When ordered IrIn0.5Al0.5 (P4/mmm) is calculated with HSE06 hybrid DFT, the θD^el is 352.2 K.